Calculated properties

Formula, Space group, Method, TDDFT principal electron energy-loss peak position [eV]
hexagonal diamond Si, P63/mmc, time-dependent r²SCAN, 17.0